Computed values

M'-YTaO₄ (P2/c) by rev-vdW-DF2 (remark: doubtful: it includes the strain energy of another functional's geometry) → energy relative to the P-4m2 phase -210.6 meV atom⁻¹